Computed values

| Compound | Symmetry | Case | Functional | Remark | Formation energy [eV] |
|---|---|---|---|---|---|
| K4GaBr5 | I4 | neutral Br vacancy (6-fold site), 30-atom cell, from the pure elements | GGA-PBEsol | - | 3.84 |
| Mo4SSe6Te | P3m1 | Te_{i}^{×}, vs. pure elements, 48 atoms/cell | DFT-LDA | doubtful: it includes the strain energy of another functional's geometry | 1.96 |
| Ti2MoCu intermetallic | Fm-3m | V_{Ti}^{×}, vs. pure elements, 32 atoms/cell | HSE06 hybrid DFT | doubtful: it includes the strain energy of another functional's geometry | 3.09 |
| HfRuFeGa intermetallic | F-43m | Fe_{Ru}^{×}, vs. pure elements, 32 atoms/cell | PET-OMat-S (machine-learned potential) | - | 0.65 |
| La2HfO5 (lanthanum hafnium oxide) | C2/c | Hf_{i}^{×}, vs. pure elements, 48 atoms/cell | r2SCAN+D3(BJ) | - | 4.15 |
| CdHg3Zn3Te7 (cadmium mercury zinc telluride) | R3m | Hg_{Zn}^{×} (site 1 of 3), vs. pure elements, 42 atoms/cell | GGA-PBEsol | doubtful: it includes the strain energy of another functional's geometry | 0.41 |
| WMoAs2Br2 | P3m1 | Mo_{W}^{×}, vs. pure elements, 24 atoms/cell | MACE-MPA-0+D3(BJ) (machine-learned potential) | - | -0.63 |
| SrPtAu11 | P-1 | neutral Au vacancy (site 7 of 7), 26-atom cell, from the pure elements | vdW-DF-cx | doubtful: it includes the strain energy of another functional's geometry | 1.20 |
| Sc5Ge2Te2 | Cmce | Sc_{Ge}^{×}, vs. pure elements, 36 atoms/cell | GGA-PBEsol | - | 3.69 |
| Y3Sc2Al3O12 garnet | - | Sc_{Al}^{×}, vs. pure elements, 80 atoms/cell | GGA-PBEsol | - | -0.47 |
| Cs2Mn3Se4 (cesium manganese selenide) | Ibam | Mn_{i}^{×}, vs. pure elements, 36 atoms/cell | DFT-LDA | not the ground state; doubtful: it includes the strain energy of another functional's geometry | 1.40 |
| PtNi5Al6 intermetallic | Pmmm | V_{Al}^{×} (next to 6 Al and 8 Ni), vs. pure elements, 24 atoms/cell | GGA-PBEsol | - | 2.83 |
| β-cristobalite silicon(IV) oxide | I-42d | V_{Si}^{×}, 24-atom simulation cell, O-rich chemical potentials | r2SCAN meta-GGA | - | 7.30 |
| RuNiCuAl3 intermetallic | P3m1 | V_{Ru}^{×}, vs. pure elements, 36 atoms/cell | GGA-PBEsol | - | 1.08 |
| TaNbW2S8 (tantalum niobium tungsten sulfide) | P3m1 | Li_{i}^{×}, vs. pure elements, 36 atoms/cell | r2SCAN meta-GGA | doubtful: it includes the strain energy of another functional's geometry | -1.12 |
| PtNi5GeSi5 | Pm | neutral Ni vacancy (site 3 of 5), 24-atom cell, from the pure elements | HSE06 hybrid DFT | doubtful: it includes the strain energy of another functional's geometry | 1.90 |
| Nb2Pd9Sb (niobium palladium antimonide) | P4/mmm | V_{Nb}^{×}, vs. pure elements, 24 atoms/cell | r2SCAN+rVV10+SOC | - | 1.58 |
| Ga3N2P | P3m1 | V_{Ga}^{×} (next to 3 N), vs. pure elements, 24 atoms/cell | TM | doubtful: it includes the strain energy of another functional's geometry | 4.19 |
| Ta2WMoSe8 (tantalum tungsten molybdenum selenide) | P1 | Mo_{Se}^{×} (site 7 of 8), vs. pure elements, 24 atoms/cell | r2SCAN+rVV10 | - | 4.07 |
| InGa4Te7 (indium gallium telluride) | Pmn21 | V_{Te}^{×} (site 3 of 4), vs. pure elements, 24 atoms/cell | DFT-LDA | doubtful: it includes the strain energy of another functional's geometry | 1.41 |
| In2GaP3 (indium gallium phosphide) | Pmn21 | P_{i}^{×}, vs. pure elements, 24 atoms/cell | GGA-PBEsol | - | 2.76 |
| FeCo4Ga3 | R-3m | neutral Fe vacancy, 32-atom cell, from the pure elements | GGA-PBEsol | - | 1.78 |
| MnGe2Cl6 | C2/m | H_{i}^{×}, vs. pure elements, 27 atoms/cell | r2SCAN-L | doubtful: it includes the strain energy of another functional's geometry | 1.37 |
| Hf3TaC2N2 | Cmmm | V_{Hf}^{×} (next to 2 C and 4 N), vs. pure elements, 32 atoms/cell | vdW-DF3-opt1 | doubtful: it includes the strain energy of another functional's geometry | 3.52 |
| Mg3TiTa3N8 (magnesium titanium tantalum nitride) | R-3m | Mg_{i}^{×}, vs. pure elements, 30 atoms/cell | PET-OMat-S (machine-learned potential) | - | -2.37 |
| HfRh3B (hafnium rhodium boride) | Pm-3m | V_{Hf}^{×}, vs. pure elements, 35 atoms/cell | SCAN+rVV10 | doubtful: it includes the strain energy of another functional's geometry | 4.83 |
| Ge5Si3 | Amm2 | neutral Ge vacancy (site 1 of 4), 48-atom cell, Ge-rich | HSE06 hybrid DFT | doubtful: it includes the strain energy of another functional's geometry | 3.92 |
| ScCu5 | F-43m | neutral Sc vacancy, 48-atom cell, Cu-rich | r2SCAN meta-GGA | doubtful | 2.40 |
| ScGa2Al3N6 (scandium gallium aluminum nitride) | P3m1 | V_{N}^{×} (site 6 of 6), vs. pure elements, 36 atoms/cell | SevenNet-l3i5 (machine-learned potential) | - | 4.18 |
| SnGeSi | P-3m1 | Si_{Sn}^{×}, vs. pure elements, 24 atoms/cell | r2SCAN meta-GGA | - | -0.21 |
| ScIn6GaN8 (scandium indium gallium nitride) | C2/m | V_{N}^{×} (site 4 of 4), vs. pure elements, 32 atoms/cell | SevenNet-0 (machine-learned potential) | - | 1.12 |
| YWN3 (yttrium tungsten nitride) | R3c | V_{Y}^{×}, vs. pure elements, 40 atoms/cell | HSE06 hybrid DFT | doubtful: it includes the strain energy of another functional's geometry | 10.49 |